| Crystal | System | Theory | Kinetic energy of the struck atom (at 38.14 fs) [eV] | Kinetic energy of the struck atom (at 55.08 fs) [eV] | Kinetic energy of the struck atom (at 83.48 fs) [eV] | Kinetic energy of the struck atom (at 124.28 fs) [eV] | Kinetic energy of the struck atom (at 186.68 fs) [eV] | Kinetic energy of the struck atom (at 275.79 fs) [eV] |
|---|---|---|---|---|---|---|---|---|
| silicon nitride (Si₃N₄) | primary Si recoil, β-Si₃N₄ structure, PKA coordinated by 4 N, 182-atom supercell, 0 K, recoil direction [0.23 0.03 -0.26 1], 60° from the direction to a bonded neighbor, impact parameter 1.2 Å with the N atom 3.4 Å ahead, single trajectory at a PKA energy of 35.7 eV | r²SCAN molecular dynamics | 1.26 | 0.29 | 0.49 | 0.70 | 1.38 | 0.01 |